{"compound": "bare α-Al2O3(0001)", "system": "surface Al atom (bonded to 3 O, and to N of the adsorbate; 0.4 Å above the adsorbate-free surface's top heavy atom) beside intact adsorbed SiH2(NMe2)2, coverage 0.73 per nm²", "method": "r2SCAN ΔSCF on r2SCAN+rVV10 geometries", "remark": "its lab check passed, but had no case like this; partly dissociated, with a bond stretched by over 18%; a bond of the surface opens", "aluminum 2p3/2 core-electron binding energy shift (ΔCEBE) from the same level in the substrate [eV]": -0.32, "ΔBE_initial(Al 2p3/2) vs. substrate peak [eV]": -0.56, "final-state term of ΔE_B(Al 2p3/2) relative to the substrate peak [eV]": 0.24}
{"compound": "bare AlN (10-10) substrate", "system": "surface Al atom (bonded to 3 N, and to I of the adsorbate; 0.1 Å below the adsorbate-free surface's top heavy atom) beside reacted SiH2I2 (split into H2ISi (on Al and N) and I (on Al)), coverage = 1.08/nm2", "method": "PBEsol ΔSCF on r2SCAN+rVV10 geometries", "remark": "its lab check passed, but had no case like this; other products may be lower", "aluminum 2p3/2 core-electron binding energy shift (ΔCEBE) from the same level in the substrate [eV]": 0.26}